SnGeCSiO8 in Imm2, #44 | DFT (PBEsol) | maximum zone-centre vibrational frequency of the computational cell: 2450 cm^-1 | reciprocal of the direction-averaged inverse hole effective mass: 2.828 mₑ
TiLi3NaSe4 in P-43m, #215 | DFT (PBE) | maximum zone-centre vibrational frequency of the computational cell: 415.8 cm^-1
ZrHfSiGeO8 in I-4m2, #119 | DFT-LDA | maximum zone-centre vibrational frequency of the computational cell: 999.3 cm^-1 | mixing enthalpy with respect to I-4m2 HfZrSi2O8 and I-4m2 HfZrGe2O8: 6.065 meV/atom | reciprocal of the direction-averaged inverse hole effective mass: 2.671 mₑ | Voigt–Reuss–Hill shear modulus: 100.0 GPa | polycrystalline Young's modulus (Hill): 262.6 GPa | single-crystal elastic constant C11: 421.6 GPa
VNbTi2O8 in C222, #21 | MACE-MPA-0 (machine-learned potential) | maximum zone-centre vibrational frequency of the computational cell: 769.3 cm^-1 | mixing enthalpy with respect to P21 TiVO4 and P21 TiNbO4: -66.87 meV/atom